Compound; Symmetry; Method; Result
Cs2AgHgF6; I4/mmm; r²SCAN; "nearest neighbours (Hg–F) 2.10 Å; nearest neighbours (Ag–F) 2.11 Å; nearest neighbours (Cs–F) 3.20 Å"
Mn(OH)Br; #12; r2SCAN+U+rVV10; "nearest neighbours (O–H) 0.97 Å; nearest neighbours (Mn–O) 2.14 Å; nearest neighbours (Mn–Br) 2.69 Å"
NH4VO(PO4)·H2O; #4; r2SCAN+U+rVV10; "nearest neighbours (H–O) 0.98 Å; nearest neighbours (N–H) 1.02 Å; nearest neighbours (P–O) 1.50 Å; nearest neighbours (V–O) 1.61 Å"
Cs3Y2PaS6 (cesium yttrium protactinium sulfide); #12; r2SCAN+rVV10; "nearest neighbours (Pa–S) 2.77 Å; nearest neighbours (Y–S) 2.78 Å; nearest neighbours (Cs–S) 3.45 Å"
intermetallic Sc12MgNi6; #204; r²SCAN; "nearest neighbours (Ni–Ni) 2.33 Å; nearest neighbours (Sc–Ni) 2.45 Å; nearest neighbours (Sc–Mg) 3.22 Å"
BaMgZn2Br8 (barium magnesium zinc bromide); #147; r2SCAN+rVV10; "nearest neighbours (Zn–Br) 2.40 Å; nearest neighbours (Mg–Br) 2.64 Å; nearest neighbours (Ba–Br) 3.64 Å"
phosphorus trichloride (PCl3); #62; r2SCAN+rVV10; nearest neighbours (P–Cl) 2.06 Å
LuRh4B4; P42/nmc; r²SCAN; "nearest neighbours (B–B) 1.80 Å; nearest neighbours (Rh–B) 2.18 Å; nearest neighbours (Lu–Rh) 2.92 Å"